First-principles data

Within HSE06 ΔSCF on r²SCAN+rVV10 geometries, a surface O atom (bonded to H and Hf, and to Si of the adsorbate; accepting an H bond from O; level with the adsorbate-free surface's top heavy atom) beside intact adsorbed SiH3(NEt2) on hydroxylated m-HfO2(-111) with terminal and bridging OH coverages of 2.3 and 2.3 nm⁻² (θ = 0.76 nm⁻²) (remark: its lab check passed, but had no case like this) is found to have an O 1s binding energy (referenced to the vacuum level of the adsorbate-free surface, calibrated to one measured line) of 537.63 eV and a XPS chemical shift of O 1s from the substrate component of 2.44 eV. A surface O atom (bonded to H and Ga; accepting an H bond from N, donating an H bond to O; level with the adsorbate-free surface's top heavy atom) beside reacted aniline (turned into C6H8N (with H from the slab, with no bond to the surface)) on OH-terminated GaN(0001) with H2O replacing OH on one in four of the top Ga atoms (θ = 0.95 nm⁻²) was studied in PBEsol ΔSCF on r²SCAN+rVV10 geometries (remark: its lab check passed, but had no case like this; the slab has an unscreened polarization field; the surface is metastable, as it has a lower form; the slab's own field lowers the top's lines by roughly 0.2 eV against the substrate's; other products may be lower), where its O 1s binding energy (referenced to the vacuum level of the adsorbate-free surface, calibrated to one measured line) equals 535.98 eV. Within r²SCAN ΔSCF on r²SCAN+rVV10 geometries, a surface O atom (bonded to H and La, and to Al of the adsorbate; donating an H bond to O; 0.4 Å above the adsorbate-free surface's top heavy atom) beside the adsorbed product of the step O-H* + O-AlEt2* → (O)2AlEt* + C2H6 (earlier: AlEt3 monomer binds at O-H and loses Et as C2H6) on hydroxylated hexagonal La2O3(0001) with a surface OH concentration of 10.0 × 10¹⁴ cm⁻² (θ = 0.83 nm⁻²) (remark: its lab check passed, but had no case like this; one of several forms of this termination; the surface is metastable, as it has a lower form; the product may have lower forms; a little less sure, as it converged slowly) is found to have an O 1s binding energy (referenced to the vacuum level of the adsorbate-free surface, calibrated to one measured line) of 534.69 eV. Within HSE06 ΔSCF on r²SCAN+rVV10 geometries, an O atom (bonded to H and C, and to Ti of the surface) of intact adsorbed BuOH on OH-terminated anatase TiO2(001) (4.7 terminal OH nm⁻²) (θ = 0.78 nm⁻²) (remark: the real surface's full reconstruction is left out) is found to have an O 1s binding energy (referenced to the vacuum level of the adsorbate-free surface, calibrated to one measured line) of 539.14 eV and a XPS chemical shift of O 1s from the substrate component of 3.38 eV. A surface O atom (bonded to Zn, and to C of the adsorbate; accepting an H bond from O; 0.6 Å above the adsorbate-free surface's top heavy atom) beside intact adsorbed acetylacetone (enol) on (0001) face of wurtzite-structure ZnO after hydroxylation, carrying 5.6 OH bridges per nm² (θ = 0.92 nm⁻²) was studied in r²SCAN ΔSCF on r²SCAN+rVV10 geometries (remark: the slab has an unscreened polarization field; the slab's own field lowers the top's lines by roughly 0.2 eV against the substrate's; at best metastable, as a reacted form is lower; a bond of the surface opens), where its O 1s binding energy (referenced to the vacuum level of the adsorbate-free surface, calibrated to one measured line) equals 534.14 eV, its XPS chemical shift of O 1s from the substrate component equals 0.86 eV and its O 1s initial-state shift vs. the substrate line equals -0.15 eV. Within r²SCAN ΔSCF on r²SCAN+rVV10 geometries, an O atom (bonded to H and C, and to Al of the surface) of intact adsorbed acetylacetone (enol) on bare amorphous Al2O3 (coverage 0.90 per nm²) (remark: one small patch, and a learned potential made the glass; at best metastable, as a reacted form is lower) is found to have an O 1s binding energy (referenced to the vacuum level of the adsorbate-free surface, calibrated to one measured line) of 539.27 eV, a XPS chemical shift of O 1s from the substrate component of 2.40 eV, an O 1s initial-state shift vs. the substrate line of 1.98 eV and a relaxation contribution to the O 1s chemical shift with respect to the substrate peak of 0.42 eV. Within r²SCAN ΔSCF on r²SCAN+rVV10 geometries, an O atom (in C2H6OSSb; bonded to C and Sb; accepting an H bond from O) of the adsorbed product of the step O-Sb(OEt)2* + H2S → O-Sb(OEt)(SH)* + EtOH (earlier: Sb(OEt)3 binds at O-H and loses OEt as EtOH) on α-cristobalite SiO2(101) slab with single (Q3) silanols at a coverage of 4.9 nm⁻² (θ = 0.61 nm⁻²) (remark: its lab check passed, but had no case like this; the product may have lower forms; less sure, as electrons probably drifted into a level that the hole pulls down) is found to have an O 1s binding energy (referenced to the vacuum level of the adsorbate-free surface, calibrated to one measured line) of 537.28 eV, a XPS chemical shift of O 1s from the substrate component of -0.70 eV and a relaxation contribution to the O 1s chemical shift with respect to the substrate peak of -0.74 eV. Within RPBE ΔSCF on r²SCAN+rVV10 geometries, a surface O atom (bonded to 3 Ti; 0.1 Å below the adsorbate-free surface's top heavy atom) beside reacted CF2 (turned into CHF2 (with H from the slab, on O)) on TiN(111), with a full layer of O in the places of the next N, and H on one O in three (coverage 1.08 per nm²) (remark: its lab check passed, but had no case like this; an idealized termination; other products may be lower) is found to have a BE(O 1s) relative to the Fermi edge with single-line experimental calibration of 530.03 eV. An O atom (bonded to S, and to Zr of the surface) of intact adsorbed MeSO3H on hydroxyl-covered monoclinic ZrO2(-111) with a bridging OH density of 4.5 × 10¹⁴ cm⁻² (θ = 0.75 nm⁻²) was studied in PBEsol ΔSCF on r²SCAN+rVV10 geometries (remark: its lab check passed, but had no case like this; at best metastable, as a reacted form is lower; a bond of the surface opens), where its O 1s binding energy (referenced to the vacuum level of the adsorbate-free surface, calibrated to one measured line) equals 537.15 eV and its XPS chemical shift of O 1s from the substrate component equals 2.32 eV. A surface O atom (bonded to Ge, and to Zn of the adsorbate; level with the adsorbate-free surface's top heavy atom) beside the adsorbed product of the step O-H* + ZnEt2 → O-ZnEt* + C2H6 on dimerized Ge(100) (2×1) fully covered by OH/H pairs, one per dimer, with the OH groups in line along one side of the row (θ = 0.78 nm⁻²) was studied in PBEsol ΔSCF on r²SCAN+rVV10 geometries (remark: its lab check passed, but had no case like this; the product may have lower forms), where its O 1s binding energy (referenced to the vacuum level of the adsorbate-free surface, calibrated to one measured line) equals 534.43 eV. Within HSE06 ΔSCF on r²SCAN+rVV10 geometries, a surface O atom (bonded to H and 2 Y; donating an H bond to O; 0.1 Å above the adsorbate-free surface's top heavy atom) beside reacted acetylacetone (enol) (split into C5H7O2 (on Y) and H (on O)) on bixbyite-phase Y2O3(111) after hydroxylation, with 3.1 OH/nm² in bridging positions (θ = 0.52 nm⁻²) (remark: its lab check passed, but had no case like this; other products may be lower) is found to have an O 1s binding energy (referenced to the vacuum level of the adsorbate-free surface, calibrated to one measured line) of 534.37 eV and a XPS chemical shift of O 1s from the substrate component of 1.56 eV. A surface O atom (bonded to 2 Ga, and to Zr of the adsorbate; 0.1 Å below the adsorbate-free surface's top heavy atom; one of 2 alike) beside reacted ZrCl4 (split into Cl3Zr (on Ga and O) and Cl (on Ga)) on beta-Ga2O3 (010) (clean surface) (θ = 0.73 nm⁻²) was studied in r²SCAN ΔSCF on r²SCAN+rVV10 geometries (remark: its lab check passed, but had no case like this; the surface is metastable, as it has a lower form; other products may be lower), where its O 1s binding energy (referenced to the vacuum level of the adsorbate-free surface, calibrated to one measured line) equals 536.01 eV, its XPS chemical shift of O 1s from the substrate component equals -0.33 eV, its O 1s initial-state shift vs. the substrate line equals -0.15 eV and its relaxation contribution to the O 1s chemical shift with respect to the substrate peak equals -0.18 eV.